Simulation summary

## Al7CuPt4 [R3m, no. 160], neutral point defect Cu_Al (site 1 of 7), calculated in a cell of 48 atoms
r2SCAN results
average outward movement of the atoms coordinating the defect site: 0.027 Å
greatest distance moved by any host atom: 0.030 Å